formula & method & remark & energy of the substitutional N above the most stable state of N there [eV] & energy of the interstitial N above the most stable state of N there [eV] \\
\hline
N diffusion along the Σ7 (0001) twist grain boundary in hcp Ru & r²SCAN & this method missed its lab check & 1.65 & 0.00 \\